Computed values

(101) PdNb₂Zr₂ surface (space group I4/mmm), 9.8 Å film by DFT-PBEsol → work function φ 3.38 eV
Ag₃Pt, thin film exposing the (010) face, about 8 Å thick ({110} on the underlying cubic axes), with Cu for the outermost Ag by DFT (LDA) → work function φ 4.96 eV
(110) W₃VTa₂ surface (space group P4/mmm), 4.5 Å film by DFT-PBEsol → work function φ 4.71 eV
YAu2In (space group P63/mmc), (10-10) surface, 12.2 Å film by DFT-PBEsol → work function φ 3.74 eV
(010) Ga₂AgLa₈ surface (space group C2/m), 7.7 Å film by DFT-r2SCAN → work function φ 3.00 eV
(101̄0) RhTiP surface (space group P6̄2m), 21.5 Å film by DFT-HSE06 → work function φ 3.67 eV
GaIrYLa, thin film exposing the (010) face, about 10 Å thick (on the ordered crystal's own axes), with Al for the outermost Ga by DFT-r2SCAN → work function φ 2.98 eV
SnHf₂, thin film exposing the (001) face, about 14 Å thick, with Zr for the outermost Hf by DFT-PBEsol → work function φ 3.73 eV
FeZn (space group P4/mmm), (110) surface, 5.4 Å film by r2SCAN+rVV10 → work function φ 4.47 eV
Sr4Mg5La (space group P4/mmm), (110) surface, 5.7 Å film by DFT-r2SCAN → work function φ 2.78 eV
USbSe (space group P4/nmm), (100) surface, 6.1 Å film by DFT-HSE06 → work function φ 4.26 eV
CoCu6 (space group R-3m), (0001) surface, 14.4 Å film by BEEF-vdW → work function φ 4.99 eV
Ca3Pt2In3 (space group P-62m), (10-10) surface, 19.1 Å film by v2-sregTM → work function φ 2.99 eV
RhTeBr, neutral missing Te atom (VTe) in a sheet, 36-atom cell by DFT-PBEsol (remark: doubtful) → work function φ 5.59 eV
PdSe, (11-20) film, about 11 Å thick by DFT-r2SCAN → work function φ 5.29 eV
(100) PdPtCoV surface (space group I4̄m2), 5.6 Å film by DFT-PBEsol (remark: doubtful) → work function φ 4.75 eV
(100) CoMoP surface (space group Pnma), 5.7 Å film by DFT-HSE06 → work function φ 5.00 eV
(110) Ni₅Ir₄ surface (space group I4/mmm), 22.0 Å film by DFT-HSE06 → work function φ 5.22 eV
(100) FeRu₃Sc₄ surface (space group I4/mmm), 8.9 Å film by DFT-PBEsol → work function φ 4.09 eV
Rh3In (space group Pmmn), (100) surface, 9.0 Å film by DFT-r2SCAN → work function φ 4.75 eV
(100) PdMnYSi₂ surface (space group I4̄m2), 8.0 Å film by optB88-vdW → work function φ 4.07 eV
(112̄0) AlPtSr₂ surface (space group R3m), 8.7 Å film by optB88-vdW → work function φ 3.10 eV
(100) TlSe-type GaInSe₂ surface (space group I4/mcm), 8.1 Å film by r2SCAN+SOC → work function φ 5.13 eV
Sc3Pt2Sn3 (space group P-62m), (10-10) surface, 12.8 Å film by DFT-r2SCAN → work function φ 3.87 eV
(110) InAuMgCa surface (space group Cmc2₁), 8.2 Å film by DFT-r2SCAN → work function φ 4.00 eV
(100) NiRb₃O₂ surface (space group P4₂/mnm), 12.5 Å film by DFT-r2SCAN → work function φ 2.12 eV
(100) BiInMg₂ surface (space group Pmmn), 10.5 Å film by PBEsol+D3(BJ) → work function φ 3.67 eV
Rh3Cu (space group P-6m2), (11-20) surface, 4.0 Å film by r2SCAN+SOC → work function φ 4.28 eV
Ta3Ru2Al (space group P4/mmm), (110) surface, 8.4 Å film by DFT-PBEsol → work function φ 4.55 eV
(110) Al₂CuPd surface (space group Fm3̄m), 6.4 Å film by DFT-PBEsol (remark: doubtful) → work function φ 4.76 eV
Nb₂PdTe₆, Sn incorporated on the Nb sublattice (SnNb) in a sheet, 1 in 6 by r2SCAN+SOC (remark: doubtful) → work function φ 4.84 eV
(100) Al₄Pu surface (space group Imma), 8.8 Å film by DFT (LDA) (remark: not the ground state) → work function φ 3.84 eV